At the HSE06 level, trigonal Sr₄FeRh₂O₉ (strontium iron rhodium oxide) (space group P321) shows a computed energy band gap of 1.69 eV.